We ran r2SCAN on a defect pair of substitutional B and a Co interstitial in c-elemental silicon (charge 0, C3v symmetry, atom: the defect's B, with 4 Si and 1 Co as neighbours) and found that its largest eigenvalue of the on-site force-constant matrix (all other atoms held fixed) is 15.3 eV/Å², its middle eigenvalue of the on-site force-constant matrix with all other atoms held fixed is 8.75 eV/Å² and its smallest eigenvalue of the on-site force-constant matrix with all other atoms held fixed is 8.75 eV/Å².
When a defect pair of C-site S and the C self-interstitial in 4H-carborundum (P63mc, no. 186) (4H polytype, charge +1, C1 symmetry, atom: the defect's C, with 1 C and 3 Si as neighbours) is calculated with r2SCAN, the largest eigenvalue of the on-site force-constant matrix (all other atoms held fixed) is 60.4 eV/Å², the middle eigenvalue of the on-site force-constant matrix with all other atoms held fixed is 24.6 eV/Å² and the smallest eigenvalue of the on-site force-constant matrix with all other atoms held fixed is 5.54 eV/Å².
When a defect pair of Al-site Si and Al-site Si in theta-aluminium oxide (charge -2, Cs symmetry, atom: the defect's Si with the longer distance to its nearest O, with 3 O, 1 Si and 2 Al as neighbours) is calculated with r2SCAN, the largest eigenvalue of the on-site force-constant matrix (all other atoms held fixed) is 29.7 eV/Å², the middle eigenvalue of the on-site force-constant matrix with all other atoms held fixed is 27.8 eV/Å² and the smallest eigenvalue of the on-site force-constant matrix with all other atoms held fixed is 23.0 eV/Å².
We ran r2SCAN on a defect pair of Al-site Si and the N self-interstitial in 2H-aluminium nitride (charge +1, Cs symmetry, atom: the defect's Si, with 4 N as neighbours) and found that its largest eigenvalue of the on-site force-constant matrix (all other atoms held fixed) is 42.3 eV/Å², its middle eigenvalue of the on-site force-constant matrix with all other atoms held fixed is 34.2 eV/Å² and its smallest eigenvalue of the on-site force-constant matrix with all other atoms held fixed is 30.6 eV/Å².
When N on O's site next to interstitial H in rutile SnO2 (P42/mnm) (charge 0, Cs symmetry, atom: the defect's N, with 1 H and 3 Sn as neighbours) is calculated with r2SCAN, the largest eigenvalue of the on-site force-constant matrix (all other atoms held fixed) is 44.7 eV/Å², the middle eigenvalue of the on-site force-constant matrix with all other atoms held fixed is 27.3 eV/Å² and the smallest eigenvalue of the on-site force-constant matrix with all other atoms held fixed is 18.7 eV/Å².
When a defect pair of substitutional C and substitutional In in diamond-cubic germanium (at the measured lattice, charge -1, C3v symmetry, atom: the defect's C, with 3 Ge and 1 In as neighbours) is calculated with r2SCAN, the largest eigenvalue of the on-site force-constant matrix (all other atoms held fixed) is 12.3 eV/Å², the middle eigenvalue of the on-site force-constant matrix with all other atoms held fixed is 12.3 eV/Å² and the smallest eigenvalue of the on-site force-constant matrix with all other atoms held fixed is 11.1 eV/Å².
We ran r2SCAN on a defect pair of Ga-site Li and O-site S in β-gallia (C2/m, no. 12) (charge +2, at a 6-fold site of Ga and a 4-fold site of O, C1 but nearly Cs symmetry, atom: the defect's S, with 2 O, 1 Li and 1 Ga as neighbours) and found that its largest eigenvalue of the on-site force-constant matrix (all other atoms held fixed) is 36.5 eV/Å², its middle eigenvalue of the on-site force-constant matrix with all other atoms held fixed is 34.0 eV/Å² and its smallest eigenvalue of the on-site force-constant matrix with all other atoms held fixed is 13.8 eV/Å².
When a defect pair of Hf-site Ti and a N interstitial in baddeleyite-type hafnium dioxide (charge +2, C1 symmetry, atom: the defect's N, with 2 O, 3 Hf and 1 Ti as neighbours) is calculated with r2SCAN, the largest eigenvalue of the on-site force-constant matrix (all other atoms held fixed) is 41.8 eV/Å², the middle eigenvalue of the on-site force-constant matrix with all other atoms held fixed is 30.0 eV/Å² and the smallest eigenvalue of the on-site force-constant matrix with all other atoms held fixed is 4.59 eV/Å².
We ran r2SCAN on a defect pair of Si-site Al and O-site S in low quartz (silicon dioxide) (charge +2, C1 symmetry, atom: the defect's Al, with 4 O and 1 Si as neighbours) and found that its largest eigenvalue of the on-site force-constant matrix (all other atoms held fixed) is 42.8 eV/Å², its middle eigenvalue of the on-site force-constant matrix with all other atoms held fixed is 27.9 eV/Å² and its smallest eigenvalue of the on-site force-constant matrix with all other atoms held fixed is 8.20 eV/Å².
We ran r2SCAN on a defect pair of Mg-site B and O-site F in magnesia (Fm-3m, no. 225) (charge 0, Cs symmetry, atom: the defect's B, with 2 O and 3 Mg as neighbours) and found that its largest eigenvalue of the on-site force-constant matrix (all other atoms held fixed) is 28.6 eV/Å², its middle eigenvalue of the on-site force-constant matrix with all other atoms held fixed is 16.6 eV/Å² and its smallest eigenvalue of the on-site force-constant matrix with all other atoms held fixed is 7.81 eV/Å².
When a defect pair of P-site N and P-site S in cubic indium(III) phosphide (F-43m, no. 216) (charge +1, Cs symmetry, atom: the defect's N, with 4 In as neighbours) is calculated with r2SCAN, the largest eigenvalue of the on-site force-constant matrix (all other atoms held fixed) is 10.3 eV/Å², the middle eigenvalue of the on-site force-constant matrix with all other atoms held fixed is 9.28 eV/Å² and the smallest eigenvalue of the on-site force-constant matrix with all other atoms held fixed is 8.54 eV/Å².
When a defect pair of B-site C and B-site C in c-boron nitride (charge 0, C2v symmetry, atom: the other of the defect's two C, with 3 N and 1 C as neighbours) is calculated with r2SCAN, the largest eigenvalue of the on-site force-constant matrix (all other atoms held fixed) is 49.2 eV/Å², the middle eigenvalue of the on-site force-constant matrix with all other atoms held fixed is 48.1 eV/Å² and the smallest eigenvalue of the on-site force-constant matrix with all other atoms held fixed is 28.4 eV/Å².